Relaxed structures from a DFT study of these cases:
- an N dangling bond (backed by two Si) with added F near the interface of Si3N4 on the polar faces of GaN
- an N dangling bond (backed by two Si) near the interface of Si3N4 on the polar faces of GaN

They can include metastable forms and reference structures, such as a clean host or a free molecule. Learned potentials proposed many of the starting structures, and made any amorphous part.

A periodic cell (FGa75H20N146Si50, charge +2), relaxed in r2SCAN:
292
Lattice="11.4786 0 0 -0.4415 11.4701 0 -0.2932 -0.2245 23.9293" pbc="T T T"
H 7.199 10.357 0.013
N 10.14 1.237 0.432
N 0.029 6.633 0.538
N 9.18 4.403 0.682
N 3.83 2.722 0.84
N 0.755 3.569 0.835
N 6.123 4.992 0.761
N 2.161 8.865 0.824
N 10.531 9.643 0.775
N 4.3 11.096 0.782
N 1.676 0.446 0.87
N 3.049 5.78 0.899
N 8.299 7.359 0.921
N 5.258 8.091 0.884
N 6.966 1.999 1.004
N 7.406 10.425 0.999
Ga 8.755 2.517 1.275
Ga 10.126 7.846 1.347
Ga 9.224 10.974 1.32
Ga 0.381 1.694 1.372
Ga 10.944 4.884 1.422
Ga 4.761 6.282 1.416
Ga 1.764 7.047 1.375
Ga 0.829 10.177 1.388
Ga 6.507 0.256 1.492
Ga 3.38 0.91 1.465
Ga 5.641 3.227 1.458
Ga 2.564 4.076 1.477
Ga 7.843 5.567 1.462
Ga 6.997 8.625 1.548
Ga 3.908 9.342 1.497
N 0.347 1.746 3.336
N 8.798 2.513 3.281
N 10.961 4.839 3.337
N 1.688 7.095 3.349
N 10.102 7.853 3.305
N 9.213 10.943 3.292
N 6.523 0.196 3.428
N 3.465 0.955 3.407
N 5.636 3.279 3.401
N 2.56 4.011 3.41
N 7.868 5.555 3.379
N 4.806 6.327 3.379
N 3.902 9.371 3.411
N 0.81 10.131 3.354
N 6.998 8.62 3.451
Ga 1.673 0.455 3.998
Ga 10.085 1.237 4.003
Ga 7.006 2.005 3.966
Ga 3.884 2.74 4.048
Ga 0.791 3.517 4.006
Ga 9.206 4.279 3.992
Ga 6.097 5.05 4.035
Ga 3.019 5.815 3.994
Ga -0.06 6.608 4.019
Ga 8.346 7.343 4.015
Ga 2.117 8.869 4.025
Ga 10.524 9.651 3.976
Ga 7.454 10.427 4.018
Ga 5.226 8.095 4.058
Ga 4.331 11.159 4.072
N 7.003 1.994 5.933
N 9.211 4.28 5.937
N 10.526 9.652 5.932
N 1.683 0.461 5.962
N 10.09 1.227 5.958
N 3.894 2.747 5.989
N 0.805 3.514 5.955
N 6.11 5.042 5.969
N 3.018 5.81 5.951
N -0.069 6.587 5.961
N 8.34 7.349 5.953
N 5.223 8.101 5.989
N 2.125 8.88 5.969
N 7.452 10.417 5.962
N 4.336 11.165 6.007
Ga 6.557 0.213 6.601
Ga 3.439 0.968 6.632
Ga 0.376 1.735 6.63
Ga 8.76 2.497 6.59
Ga 5.671 3.249 6.597
Ga 2.57 4.03 6.608
Ga 10.976 4.794 6.595
Ga 7.883 5.56 6.568
Ga 4.779 6.308 6.607
Ga 1.707 7.09 6.597
Ga 10.099 7.882 6.6
Ga 7.001 8.627 6.579
Ga 3.89 9.373 6.616
Ga 0.804 10.155 6.624
Ga 9.214 10.914 6.613
N 8.759 2.499 8.54
N 5.665 3.24 8.548
N 10.992 4.793 8.545
N 7.88 5.568 8.503
N 1.717 7.091 8.538
N 10.109 7.907 8.549
N 6.996 8.628 8.52
N 6.547 0.196 8.561
N 3.444 0.97 8.584
N 0.389 1.73 8.601
N 2.576 4.022 8.565
N 4.786 6.292 8.551
N 3.891 9.358 8.553
N 0.817 10.153 8.595
N 9.216 10.912 8.57
Ga 9.204 4.302 9.128
Ga -0.056 6.604 9.137
Ga 8.335 7.357 9.12
Ga 5.235 8.086 9.14
Ga 10.086 1.23 9.196
Ga 6.994 1.98 9.186
Ga 3.897 2.753 9.216
Ga 0.831 3.516 9.243
Ga 6.129 5.021 9.155
Ga 3.012 5.803 9.199
Ga 2.133 8.862 9.22
Ga 7.445 10.398 9.182
Ga 4.319 11.143 9.173
Ga 1.706 0.446 9.288
Ga 10.545 9.681 9.28
N 8.348 7.377 11.037
N 10.069 1.244 11.138
N 9.2 4.339 11.053
N 6.146 4.986 11.109
N -0.057 6.635 11.059
N 5.249 8.046 11.079
N 4.279 11.094 11.111
N 6.997 1.958 11.157
N 3.9 2.758 11.18
N 0.831 3.529 11.246
N 3.01 5.8 11.152
N 2.148 8.832 11.181
N 7.436 10.392 11.151
N 1.724 0.432 11.279
N 10.557 9.743 11.316
Ga 10.96 4.869 11.648
Ga 6.484 0.149 11.702
Ga 8.777 2.563 11.696
Ga 7.877 5.623 11.708
Ga 4.804 6.252 11.697
Ga 10.095 7.899 11.725
Ga 7.003 8.589 11.699
Ga 3.935 9.282 11.742
Ga 5.678 3.218 11.764
Ga 1.676 7.051 11.806
Ga 3.5 0.962 11.859
Ga 0.351 1.713 11.858
Ga 2.607 4.049 11.908
Ga 9.131 11 11.86
Ga 0.928 10.103 11.998
H 0.207 1.53 13.399
N 6.112 -0.036 13.535
H 3.83 1.132 13.452
N 8.941 2.947 13.552
N 10.791 5.196 13.585
N 8.081 5.775 13.632
N 5.018 6.093 13.603
N 10.002 7.811 13.627
N 6.987 8.281 13.594
N 1.414 7.105 13.741
N 4.062 8.669 13.744
N 2.973 4.27 13.816
N 9.033 -0.016 13.928
N 5.59 3.125 13.868
H -0.019 4.527 13.996
N 1.562 9.79 13.96
H 6.567 3.361 14.082
Si 9.148 4.566 14.081
Si 8.404 7.418 14.147
H 4.268 9.61 14.119
Si 5.501 7.611 14.193
Si -0.216 6.825 14.263
H 0.452 2.662 14.446
Si 4.598 4.634 14.365
Si 5.596 1.303 14.539
Si 2.393 8.323 14.476
H 9.332 10.955 14.472
Si 6.969 11.153 14.606
Si 8.835 1.701 14.703
N 0.551 3.399 15.153
N 7.251 1.353 15.263
Si 2.162 3.916 15.285
Si 0.89 10.577 15.252
N 1.521 0.787 15.498
N 10.668 10.629 15.681
N 9.204 4.326 15.751
N 4.657 0.452 15.89
N 10.095 1.828 15.908
N 3.348 2.743 15.852
N 5.701 7.633 15.905
N 8.478 7.851 15.855
N 6.592 10.159 15.922
N -0.376 6.783 16.015
N 4.732 4.815 16.094
Si 10.609 3.452 16.174
N 2.815 8.028 16.172
Si -0.108 0.792 16.274
Si 3.021 1.159 16.262
H 9.047 5.119 16.358
N 1.966 5.257 16.408
Si 7.046 8.574 16.437
Si 9.813 7.576 16.896
Si 4.387 7.913 16.902
N 1.29 10.014 16.896
Si 5.284 10.859 16.907
Si 4.553 3.327 16.978
H 6.427 2.031 17.05
Si 3.467 5.384 17.208
Si 0.502 5.747 17.157
Si -0.361 10.187 17.3
N 4.247 9.572 17.517
N 11.083 4.199 17.614
Si 2.511 9.155 17.606
N 5.689 2.316 17.703
H 6.826 6.023 17.821
N 2.596 1.341 17.914
N 10.309 8.904 17.947
N -0.136 0.306 18.004
N 9.413 6.425 18.089
N 4.079 6.687 18.104
N 7.091 8.75 18.149
N 6.864 0.1 18.172
N 3.51 3.984 18.194
H 1.993 0.622 18.29
N 0.615 6.741 18.593
H 8.749 2.127 18.672
Si 7.94 5.971 18.781
Si 2.683 2.712 18.934
Si 7.381 10.34 18.882
N 9.655 2.192 19.131
Si 10.075 3.871 19.053
Si 5.923 1.249 19.15
N 8.372 4.413 19.336
N 2.123 8.836 19.338
Si 10.374 0.673 19.419
Si 10.577 6.501 19.376
N 8.989 10.657 19.516
Si 10.121 9.281 19.648
Si 6.507 8.099 19.707
Si 4.287 6.263 19.828
Si 1.616 7.256 19.945
N 4.993 -0.088 19.957
N 1.317 3.015 19.97
N 3.83 2.279 20.11
N 10.951 4.965 20.075
N 5.436 4.892 20.163
N 7.508 6.837 20.236
N 6.407 2.475 20.334
N 2.576 5.845 20.27
N 9.905 7.756 20.326
N 4.901 7.906 20.273
N 6.645 9.723 20.314
Si 7.128 4.033 20.434
N 2.159 0.306 20.504
Si 1.146 4.644 20.613
N -0.016 9.874 20.6
Si 1.73 10.051 20.584
Si 4.905 3.356 20.747
Si 3.792 0.723 20.797
Si 4.784 9.711 20.803
N 11.014 0.924 21.135
Si 1.151 1.586 21.052
H -0.375 10.686 21.119
Si 8.699 7.33 21.468
H 0.178 8.225 21.525
N 0.712 7.356 21.56
N 3.148 9.864 21.68
Si 7.243 10.005 21.918
N 8.453 0.216 22.044
N 7.365 4.296 22.172
N 0.795 4.823 22.325
N 8.199 8.689 22.334
N 4.526 3.624 22.408
N 9.559 5.999 22.354
N 5.537 10.114 22.41
N 4.089 0.929 22.475
Si 9.857 1.266 22.497
N 1.685 2.285 22.545
N 10.136 3.03 22.512
H 5.491 6.117 22.554
F 7.431 1.073 22.669
Si -0.154 6.229 22.651
Si 8.97 4.382 22.837
Si 5.789 4.722 22.939
Si 3.44 2.398 23.048
Si 0.392 3.348 23.043
Si 4.063 10.818 22.962
H 1.927 8.634 23.731
H 10.169 9.4 23.683
H 7.952 7.29 23.839
H 5 7.921 23.794

A periodic cell (FGa75H20N146Si50, charge -1, net moment 1 μB), relaxed in r2SCAN:
292
Lattice="11.4786 0 0 -0.4415 11.4701 0 -0.2932 -0.2245 23.9293" pbc="T T T"
H 7.368 10.532 0.056
N 10.12 1.285 0.51
N 0.031 6.635 0.534
N 9.178 4.396 0.691
N 3.839 2.722 0.843
N 6.132 4.991 0.762
N 2.156 8.869 0.841
N 10.525 9.655 0.794
N 4.29 11.096 0.794
N 1.667 0.45 0.863
N 6.97 1.981 0.88
N 0.801 3.586 0.858
N 3.064 5.791 0.887
N 8.307 7.359 0.941
N 5.261 8.092 0.896
N 7.407 10.437 1.06
Ga 8.724 2.505 1.265
Ga 10.129 7.849 1.339
Ga 9.225 11.017 1.322
Ga 0.379 1.708 1.357
Ga 5.678 3.193 1.425
Ga 10.949 4.868 1.408
Ga 7.851 5.568 1.448
Ga 4.763 6.275 1.41
Ga 1.777 7.036 1.363
Ga 0.828 10.198 1.395
Ga 6.508 0.288 1.479
Ga 3.361 0.914 1.456
Ga 2.594 4.096 1.475
Ga 7.004 8.636 1.535
Ga 3.911 9.344 1.499
N 0.351 1.757 3.35
N 8.789 2.518 3.301
N 10.963 4.842 3.34
N 10.109 7.859 3.313
N 9.223 10.95 3.323
N 6.52 0.205 3.435
N 3.468 0.96 3.414
N 5.641 3.281 3.391
N 2.572 4.015 3.423
N 7.873 5.558 3.381
N 4.817 6.332 3.389
N 1.689 7.099 3.356
N 3.903 9.373 3.42
N 0.812 10.134 3.372
N 7 8.629 3.455
Ga 1.674 0.465 3.986
Ga 10.087 1.251 4
Ga 7.005 2.011 3.959
Ga 3.896 2.745 4.038
Ga 0.8 3.523 3.997
Ga 9.207 4.279 3.984
Ga 6.102 5.045 4.024
Ga 3.027 5.82 3.979
Ga -0.057 6.61 4.012
Ga 8.348 7.348 4.001
Ga 2.116 8.87 4.022
Ga 10.526 9.658 3.979
Ga 7.456 10.439 4.007
Ga 5.233 8.098 4.053
Ga 4.333 11.167 4.066
N 7.002 1.997 5.942
N 9.213 4.286 5.943
N 10.527 9.654 5.945
N 1.683 0.466 5.967
N 10.091 1.233 5.971
N 3.897 2.75 5.992
N 0.807 3.52 5.96
N 6.113 5.044 5.97
N 3.021 5.816 5.951
N -0.069 6.59 5.965
N 8.341 7.354 5.954
N 5.225 8.106 5.993
N 2.127 8.883 5.975
N 7.451 10.422 5.967
N 4.335 11.167 6.012
Ga 6.556 0.217 6.597
Ga 3.44 0.973 6.627
Ga 0.377 1.741 6.625
Ga 8.758 2.502 6.586
Ga 5.671 3.253 6.594
Ga 2.573 4.034 6.6
Ga 10.977 4.797 6.592
Ga 7.883 5.565 6.562
Ga 4.782 6.31 6.599
Ga 1.709 7.093 6.592
Ga 10.1 7.885 6.598
Ga 7.003 8.633 6.574
Ga 3.892 9.377 6.613
Ga 0.806 10.159 6.621
Ga 9.213 10.919 6.61
N 8.756 2.503 8.544
N 5.664 3.244 8.549
N 10.991 4.796 8.547
N 7.878 5.572 8.504
N 4.786 6.295 8.549
N 1.715 7.094 8.537
N 6.995 8.632 8.522
N 6.545 0.2 8.564
N 3.442 0.973 8.584
N 0.388 1.734 8.603
N 2.575 4.025 8.562
N 10.107 7.91 8.552
N 3.89 9.361 8.555
N 0.815 10.155 8.596
N 9.213 10.914 8.575
Ga 9.203 4.307 9.128
Ga -0.056 6.606 9.138
Ga 8.333 7.36 9.121
Ga 5.233 8.088 9.141
Ga 10.084 1.233 9.196
Ga 6.99 1.984 9.188
Ga 3.895 2.757 9.218
Ga 0.832 3.52 9.243
Ga 6.127 5.023 9.157
Ga 3.011 5.806 9.199
Ga 2.132 8.864 9.223
Ga 7.441 10.402 9.187
Ga 4.316 11.146 9.177
Ga 1.704 0.448 9.287
Ga 10.544 9.685 9.284
N 8.344 7.379 11.037
N 10.062 1.244 11.137
N 9.196 4.343 11.053
N 6.141 4.987 11.11
N 3.004 5.804 11.145
N -0.06 6.637 11.058
N 5.245 8.049 11.078
N 4.276 11.096 11.114
N 6.991 1.962 11.158
N 3.894 2.76 11.174
N 0.827 3.529 11.242
N 2.145 8.835 11.18
N 7.429 10.396 11.157
N 1.716 0.43 11.27
N 10.553 9.745 11.32
Ga 6.475 0.157 11.716
Ga 8.772 2.566 11.697
Ga 10.959 4.87 11.653
Ga 7.87 5.625 11.718
Ga 4.796 6.253 11.706
Ga 10.091 7.899 11.732
Ga 6.998 8.589 11.703
Ga 5.667 3.219 11.777
Ga 1.675 7.053 11.815
Ga 3.931 9.285 11.753
Ga 3.489 0.966 11.866
Ga 0.349 1.713 11.855
Ga 2.603 4.055 11.926
Ga 9.125 11.001 11.871
Ga 0.928 10.104 12.014
H 3.765 1.117 13.445
H 0.203 1.515 13.391
N 6.103 -0.014 13.547
N 8.942 2.947 13.549
N 10.793 5.197 13.584
N 8.082 5.772 13.635
N 5.013 6.098 13.6
N 9.997 7.816 13.628
N 6.984 8.277 13.591
N 1.402 7.12 13.735
N 4.059 8.676 13.741
N 2.953 4.271 13.798
N 9.025 -0.016 13.932
N 5.58 3.127 13.863
H -0.015 4.531 14.004
N 1.565 9.806 13.956
H 6.552 3.373 14.086
Si 9.151 4.568 14.082
H 4.261 9.612 14.128
Si 8.401 7.417 14.151
Si 5.496 7.606 14.195
Si -0.217 6.832 14.263
H 0.453 2.648 14.447
Si 4.559 4.642 14.355
Si 2.383 8.327 14.482
H 9.325 10.958 14.483
Si 5.593 1.315 14.577
Si 6.959 11.163 14.62
Si 8.835 1.706 14.709
N 0.554 3.393 15.141
N 7.255 1.363 15.276
Si 2.176 3.896 15.266
Si 0.889 10.582 15.252
N 1.516 0.789 15.5
N 9.209 4.317 15.747
N 10.665 10.625 15.675
N 3.364 2.72 15.839
N 4.651 0.437 15.899
N 10.102 1.825 15.897
N 5.692 7.641 15.902
N 8.469 7.853 15.856
N 6.588 10.164 15.928
N -0.383 6.784 16.008
N 4.71 4.814 16.083
Si 10.621 3.447 16.171
N 2.803 8.03 16.165
Si -0.106 0.785 16.283
Si 3.015 1.16 16.277
H 9.064 5.11 16.359
N 1.956 5.246 16.395
Si 7.037 8.579 16.448
Si 9.809 7.575 16.896
Si 4.372 7.913 16.9
N 1.283 10.007 16.888
Si 5.27 10.849 16.929
Si 4.537 3.32 16.975
H 6.419 2.029 17.056
Si 3.451 5.375 17.205
Si 0.502 5.744 17.153
Si -0.368 10.181 17.303
N 4.242 9.562 17.528
N 11.085 4.201 17.604
Si 2.507 9.156 17.605
N 5.686 2.329 17.703
H 6.843 5.971 17.73
N 2.589 1.335 17.924
N 10.301 8.897 17.946
N -0.135 0.301 17.995
N 9.408 6.413 18.073
N 4.069 6.682 18.095
N 6.839 0.093 18.191
N 3.497 3.978 18.191
N 7.071 8.751 18.155
H 2.038 0.598 18.338
H 8.737 2.134 18.628
N 0.598 6.747 18.583
Si 7.925 5.932 18.727
Si 2.675 2.71 18.942
Si 7.362 10.338 18.911
Si 10.073 3.866 19.045
N 9.653 2.19 19.063
Si 5.897 1.262 19.16
N 8.363 4.39 19.313
N 2.099 8.846 19.335
Si 10.366 0.679 19.414
Si 10.561 6.503 19.376
N 8.974 10.666 19.465
Si 6.5 8.08 19.713
Si 10.083 9.28 19.652
Si 4.274 6.26 19.827
Si 1.601 7.262 19.936
N 4.976 -0.094 19.969
N 1.309 3.025 19.963
N 3.821 2.268 20.116
N 10.941 4.964 20.065
N 5.412 4.891 20.161
N 7.478 6.776 20.17
N 6.382 2.486 20.329
N 2.564 5.856 20.255
N 9.85 7.751 20.329
N 4.889 7.899 20.273
Si 7.123 4.031 20.437
N 6.663 9.691 20.352
N 2.128 0.311 20.519
Si 1.137 4.645 20.616
N -0.053 9.88 20.599
Si 1.698 10.058 20.59
Si 4.896 3.353 20.748
Si 3.768 0.713 20.81
Si 4.778 9.706 20.816
N 10.963 0.957 21.098
Si 1.104 1.598 21.061
H -0.418 10.711 21.093
Si 8.655 7.196 21.45
N 0.691 7.363 21.539
H 0.14 8.22 21.5
N 3.124 9.863 21.681
Si 7.24 9.845 22.009
F 8.217 1.758 22.09
N 7.381 4.345 22.16
N 0.842 4.843 22.326
N 9.585 5.945 22.336
N 4.531 3.62 22.411
N 7.983 8.385 22.402
N 5.513 10.079 22.429
N 8.39 11.046 22.404
N 4.082 0.919 22.483
Si 9.684 1.214 22.507
N 1.696 2.296 22.537
N 10.244 3.042 22.582
H 5.467 6.111 22.562
Si -0.146 6.215 22.637
Si 9.018 4.326 22.832
Si 5.8 4.721 22.934
Si 3.437 2.395 23.046
Si 4.051 10.808 22.972
Si 0.417 3.365 23.055
H 1.922 8.649 23.748
H 10.184 9.449 23.702
H 7.952 7.343 23.85
H 5.007 7.927 23.806

A periodic cell (FGa75H20N146Si50, net moment 2 μB), relaxed in r2SCAN:
292
Lattice="11.4786 0 0 -0.4415 11.4701 0 -0.2932 -0.2245 23.9293" pbc="T T T"
H 7.213 10.494 0.019
N 10.119 1.262 0.429
N 0.038 6.633 0.534
N 9.187 4.394 0.692
N 1.676 0.44 0.84
N 6.974 1.972 0.846
N 3.849 2.715 0.847
N 6.141 4.983 0.764
N 2.163 8.861 0.839
N 10.535 9.646 0.783
N 4.291 11.088 0.793
N 0.808 3.585 0.861
N 3.071 5.783 0.879
N 5.268 8.086 0.896
N 8.317 7.348 0.952
N 7.414 10.436 1.006
Ga 0.396 1.698 1.345
Ga 8.72 2.504 1.255
Ga 10.14 7.841 1.348
Ga 9.235 10.998 1.314
Ga 5.689 3.186 1.428
Ga 10.958 4.869 1.418
Ga 4.768 6.268 1.417
Ga 1.788 7.029 1.369
Ga 0.841 10.191 1.398
Ga 6.507 0.291 1.482
Ga 3.363 0.91 1.462
Ga 2.609 4.093 1.488
Ga 7.854 5.559 1.464
Ga 7.009 8.628 1.535
Ga 3.915 9.335 1.505
N 0.352 1.751 3.329
N 8.794 2.512 3.28
N 10.968 4.84 3.341
N 10.114 7.857 3.313
N 9.221 10.947 3.295
N 6.525 0.202 3.425
N 3.47 0.956 3.412
N 5.65 3.273 3.388
N 2.578 4.011 3.426
N 7.877 5.553 3.388
N 4.822 6.327 3.389
N 1.694 7.095 3.355
N 7.006 8.629 3.448
N 3.908 9.369 3.421
N 0.816 10.132 3.367
Ga 1.676 0.462 3.99
Ga 10.09 1.247 3.994
Ga 7.011 2.007 3.966
Ga 3.902 2.74 4.043
Ga 0.804 3.518 3.998
Ga 9.212 4.274 3.987
Ga 6.105 5.04 4.03
Ga 3.031 5.817 3.989
Ga -0.051 6.608 4.018
Ga 8.352 7.345 4.006
Ga 2.12 8.867 4.027
Ga 10.53 9.655 3.977
Ga 7.457 10.436 4.009
Ga 5.237 8.094 4.056
Ga 4.335 11.162 4.068
N 7.006 1.995 5.939
N 9.216 4.282 5.939
N 10.528 9.656 5.938
N 1.685 0.466 5.964
N 10.093 1.231 5.959
N 3.901 2.748 5.991
N 0.809 3.517 5.956
N 6.115 5.041 5.971
N 3.023 5.814 5.954
N -0.067 6.589 5.966
N 8.343 7.353 5.953
N 5.229 8.104 5.992
N 2.128 8.883 5.975
N 7.455 10.422 5.961
N 4.339 11.166 6.009
Ga 6.559 0.216 6.601
Ga 3.442 0.972 6.629
Ga 0.378 1.74 6.628
Ga 8.763 2.5 6.589
Ga 5.674 3.251 6.599
Ga 2.575 4.032 6.603
Ga 10.98 4.795 6.594
Ga 7.886 5.562 6.565
Ga 4.785 6.309 6.604
Ga 1.711 7.092 6.597
Ga 10.101 7.885 6.6
Ga 7.005 8.632 6.578
Ga 3.894 9.376 6.615
Ga 0.807 10.159 6.623
Ga 9.216 10.919 6.612
N 8.758 2.503 8.543
N 5.666 3.244 8.55
N 10.991 4.797 8.546
N 7.88 5.573 8.503
N 1.715 7.096 8.539
N 6.996 8.633 8.522
N 6.546 0.2 8.563
N 3.443 0.973 8.583
N 0.388 1.735 8.602
N 2.575 4.026 8.562
N 4.787 6.296 8.55
N 10.107 7.912 8.551
N 3.891 9.363 8.555
N 0.815 10.156 8.596
N 9.214 10.916 8.573
Ga 9.204 4.308 9.131
Ga -0.056 6.608 9.14
Ga 8.334 7.361 9.123
Ga 5.234 8.089 9.143
Ga 10.085 1.234 9.199
Ga 6.992 1.985 9.191
Ga 3.896 2.758 9.219
Ga 0.832 3.521 9.245
Ga 6.128 5.025 9.158
Ga 3.012 5.807 9.2
Ga 2.132 8.866 9.225
Ga 7.443 10.403 9.188
Ga 4.317 11.148 9.177
Ga 1.705 0.45 9.289
Ga 10.544 9.686 9.285
N 8.342 7.383 11.038
N 10.062 1.248 11.14
N 9.196 4.346 11.056
N 6.14 4.991 11.11
N 3.003 5.807 11.146
N -0.062 6.641 11.06
N 5.244 8.053 11.079
N 4.275 11.099 11.114
N 6.992 1.965 11.159
N 3.894 2.763 11.175
N 0.825 3.533 11.243
N 2.143 8.839 11.183
N 7.429 10.399 11.157
N 1.718 0.435 11.275
N 10.553 9.749 11.319
Ga 6.475 0.158 11.715
Ga 8.771 2.569 11.701
Ga 10.958 4.874 11.655
Ga 7.869 5.629 11.718
Ga 4.795 6.257 11.704
Ga 10.089 7.904 11.733
Ga 6.997 8.593 11.705
Ga 5.667 3.223 11.775
Ga 1.673 7.056 11.816
Ga 3.93 9.288 11.752
Ga 3.492 0.971 11.863
Ga 0.348 1.717 11.858
Ga 2.6 4.058 11.924
Ga 9.125 11.005 11.869
Ga 0.926 10.109 12.013
H 0.202 1.52 13.394
N 6.096 -0.018 13.544
H 3.792 1.13 13.45
N 8.94 2.952 13.555
N 10.79 5.205 13.588
N 8.078 5.779 13.636
N 5.008 6.102 13.601
N 9.992 7.825 13.631
N 6.979 8.285 13.595
N 1.398 7.126 13.738
N 4.053 8.682 13.744
N 2.948 4.273 13.798
N 9.018 -0.008 13.936
N 5.574 3.132 13.86
H -0.018 4.54 14.005
N 1.556 9.813 13.964
H 6.546 3.375 14.089
Si 9.147 4.574 14.083
H 4.258 9.619 14.126
Si 8.397 7.422 14.15
Si 5.49 7.61 14.193
Si -0.222 6.842 14.264
H 0.443 2.653 14.447
Si 4.555 4.645 14.35
Si 2.378 8.335 14.48
H 9.314 10.963 14.485
Si 5.574 1.315 14.562
Si 6.951 11.17 14.619
Si 8.823 1.712 14.713
N 0.547 3.394 15.146
N 7.24 1.368 15.274
Si 2.17 3.899 15.264
Si 0.874 10.584 15.259
N 1.5 0.791 15.513
N 10.65 10.628 15.69
N 3.356 2.723 15.843
N 9.205 4.328 15.75
N 4.64 0.437 15.899
N 10.087 1.832 15.911
N 5.687 7.646 15.904
N 8.464 7.859 15.86
N 6.582 10.171 15.931
N -0.387 6.801 16.015
N 4.708 4.815 16.081
Si 10.614 3.455 16.171
N 2.796 8.04 16.169
Si -0.122 0.79 16.288
Si 3.005 1.162 16.278
H 9.062 5.125 16.355
N 1.951 5.251 16.396
Si 7.031 8.586 16.44
Si 9.8 7.585 16.901
Si 4.365 7.918 16.897
N 1.268 10.01 16.9
Si 5.26 10.852 16.921
Si 4.535 3.321 16.97
H 6.411 2.026 17.052
Si 3.449 5.377 17.196
Si 0.498 5.756 17.152
Si -0.38 10.185 17.313
N 4.239 9.565 17.536
N 11.082 4.21 17.607
Si 2.502 9.162 17.603
N 5.682 2.328 17.704
H 6.837 5.975 17.728
N 2.583 1.337 17.928
N -0.159 0.299 18.013
N 10.269 8.918 17.967
N 9.405 6.425 18.083
N 4.066 6.683 18.091
N 6.836 0.094 18.198
N 3.5 3.984 18.192
N 7.073 8.758 18.155
H 2.034 0.599 18.344
H 8.753 2.142 18.63
N 0.592 6.763 18.586
Si 7.922 5.929 18.721
Si 2.678 2.716 18.936
Si 7.348 10.341 18.918
Si 10.078 3.878 19.045
N 9.656 2.202 19.091
Si 5.892 1.264 19.156
N 8.364 4.393 19.313
N 2.095 8.857 19.34
Si 10.367 0.694 19.43
Si 10.56 6.513 19.381
N 8.953 10.683 19.556
Si 6.481 8.069 19.689
Si 10.077 9.287 19.674
Si 4.265 6.247 19.815
Si 1.601 7.271 19.935
N 4.968 -0.106 19.971
N 1.318 3.034 19.967
N 3.828 2.267 20.11
N 10.943 4.973 20.072
N 5.415 4.887 20.16
N 2.558 5.859 20.25
N 7.468 6.776 20.167
N 6.386 2.476 20.337
N 9.843 7.758 20.347
N 4.875 7.892 20.267
N 6.634 9.678 20.346
Si 7.129 4.02 20.434
N 2.129 0.316 20.522
Si 1.144 4.659 20.611
N -0.06 9.89 20.616
Si 1.688 10.063 20.591
Si 4.9 3.352 20.749
Si 3.769 0.717 20.807
Si 4.73 9.69 20.796
N 10.987 0.983 21.119
Si 1.133 1.617 21.063
H -0.417 10.714 21.123
Si 8.648 7.173 21.441
N 0.693 7.375 21.54
H 0.146 8.234 21.507
N 3.101 9.853 21.687
F 8.322 1.65 21.965
Si 7.135 9.739 21.997
N 7.396 4.322 22.162
N 0.86 4.865 22.324
N 9.589 5.955 22.342
N 8.45 10.919 22.284
N 4.542 3.615 22.414
N 7.943 8.344 22.412
N 5.473 10.039 22.433
N 4.084 0.912 22.481
Si 9.809 1.352 22.494
N 1.714 2.312 22.542
N 10.27 3.092 22.584
H 5.494 6.103 22.559
Si -0.134 6.229 22.641
Si 9.018 4.354 22.845
Si 5.81 4.711 22.94
Si 4.017 10.796 22.976
Si 3.454 2.393 23.055
Si 0.459 3.397 23.065
H 1.929 8.639 23.746
H 10.225 9.435 23.691
H 5.002 7.912 23.805
H 7.956 7.302 23.862
